First-principles data

| crystal | space group | case | functional | remark | result |
|---|---|---|---|---|---|
| Ba3Au4Ga4 | Immm | (114) surface | r2SCAN | - | electron work function 2.92 eV |
| Gd3In | Pm-3m | - | r2SCAN | - | net spin moment 5.83 Bohr magnetons per atom |
| Ba₃Mn₂O₈ (barium hypomanganate) | #166 | - | r2SCAN+rVV10 | - | max. atomic moment 1.43 μ_B; μ0M 0.00 T; energy gain of the FM state over the most stable alternative spin configuration -3 meV per magnetic atom |
| PdAsSe | #198 | - | r2SCAN | - | calculated VBM–CBM gap 0.00 eV |
| CuCrTeO₆ | #102 | - | r2SCAN+U | - | density ρ 6.07 g/cc; formation energy with respect to competing phases 48 meV atom⁻¹; DOS at the Fermi level 0.22 per eV per atom |
| CuTa₂Te₄ | #6 | - | r2SCAN+rVV10 | - | modulus of elasticity in shear 36 GPa; E 93 GPa |
| Ca₄SnN₄(1 1 1) surface | #2 | - | r2SCAN | - | valence band maximum below the vacuum level 3.55 eV |
| Y₄InTe₃(1 0 0) surface | #221 | sites: 1 | RPA, on RPBE's structures | - | E_ads(H) from the RPA 0.00 eV |
| K₂Pb₂Te₃ | #15 | - | r2SCAN+rVV10 | - | calculated VBM–CBM gap 0.95 eV |
| takedaite (tricalcium borate) | - | (011̄2) face | r2SCAN | - | E_surf 0.85 J m-2 |
| defect chalcopyrite zinc gallium sulfide | - | neutral S monovacancy | r2SCAN | - | vacancy-induced change in total magnetic moment 0.00 μ_B |
| HeV8C8 | F-43m | no spin | r2SCAN | - | average volume per atom 8.8 Å^3/atom |
| LaRhGe | #62 | - | PBEsol | - | average volume per atom 19.7 Å^3/atom |
| SmNbO4 | C2/c | (010) surface | r2SCAN+rVV10 | 4f levels left out | EA (semi-local DFT) 3.35 eV; semi-local DFT ionization potential (IP) 7.49 eV |
| Ba₃Ge₅(1 1 1) surface | #63 | - | RPBE | on (111), with the saddle 0.23 eV below the gas | activation barrier Ea for dissociating gaseous CO₂ on the surface, calculated with the RPBE functional 0.00 eV |
| NaAlW2O8 | C2/c | - | r2SCAN+U | - | bulk modulus 43 GPa |